DFT results

| Formula | Space group | Method | Remark | Energy relative to the composition-weighted average of LuAt3 and YAt3 in their Cmcm forms [meV atom⁻¹] |
|---|---|---|---|---|
| YLuAt6 | Amm2 | r²SCAN+rVV10 | doubtful: it includes the strain energy of another functional's geometry | 2.738 |